DFT results

compound & system & method & remark & result \\
\hline
extra gallium atom in organosilicate glass (SiCOH) in which every Si bears one methyl group & mean over cells' lowest sites & PBEsol on r²SCAN geometries & not checked against measurements; the glass is a bond-switching model & charge-state transition level (+/0) referenced to the VBM 3.84 eV \\
single In dopant replacing a host atom 3.7 Å under the Cu(110) surface & - & RPBE on rescaled rev-vdW-DF2 geometries & the same calculation in rev-vdW-DF2 missed its lab check on pure metals & formation energy of substitutional In at the Cu site relative to InH3(g) − 3/2 H2(g) and Cu(s) -1.33 eV \\